DFT results

Compound  Case  Method  Remark  Result
H-passivated Si(100)-2×1 surface made up of H–Si–Si–H dimers  band of the C-C stretch of CH3 bonded to C (the 3rd highest in wavenumber of 3 such; 2 modes per cell) at the reacting site after the step Si-H* + Mo(NtBu)2(NMe2)2 → Si-Mo(NtBu)2(NMe2)* + HNMe2, supercell cross-section 1.2 nm²  DFT (PBEsol)  not checked against measurements; the product may have lower forms; rough, from few k-points  in-plane IR intensity per cell (x + y) 25 km/mol
hydroxylated m-HfO$_2$($\bar{1}$11) surface (OH coverage: 2.3 nm⁻² terminal, 2.3 nm⁻² bridging)  band of the W-O stretch of O bonded to three Hf and W (mixed with the symmetric Hf-O stretch of O bonded to three Hf and W; one mode per cell) at the reacting site after the step O-H* + WF6 → O-WF5* + HF, supercell cross-section 1.3 nm²  DFT (PBEsol)  not checked against measurements; other bonds also changed, which the equation doesn't show; the product may have lower forms  out-of-plane IR intensity per cell 130 km/mol